DFT results

Within rev-vdW-DF2, Br1 I1 O1 Y2 in C2/m is found to have an energy of mixing ΔE_mix (reference states: Y2OBr2 and Y2OI2, both in space group C2/m) of 1.416 meV atom⁻¹.